alpha-aluminium oxide (R-3c), C-vacancy pair (C_{Al}–V_{Al}), charge 0, spin 1, about C1 symmetry, nucleus: Al with 6 O at 1.84 to 1.98 Å, 1.87 Å from the atom with the most spin by PBEsol on HSE06 geometries (remark: the ground state is unsure) -> ²⁷Al nuclear quadrupole coupling constant (NQCC) -2.56 MHz, Voronoi atomic spin population ρ -0.004 electrons
AlN (aluminum nitride), P on the Al site, charge +1, spin 1/2, about Cs symmetry, nucleus: Al with 4 N at 1.87 to 1.98 Å, 2.86 Å from the atom with the most spin, mean of 2 alike by r2SCAN on HSE06 geometries (remark: this charge is never the stable one) -> ²⁷Al nuclear quadrupole coupling constant (NQCC) 4.79 MHz, Voronoi atomic spin population ρ 0.045 electrons